According to rev-vdW-DF2, the reaction CCHCHCC* → CHCC* + CHC* on Mo(110) (remark: not checked against measurements) has a reaction energy (each species adsorbed separately) of -0.28 eV. At the RPBE//rev-vdW-DF2 level, the dissociation step *CHCCCHCC → *CCCHCC + *CH on the (101̄1) facet of Ru (remark: not checked against measurements) shows a reaction energy (each species adsorbed separately) of -0.49 eV.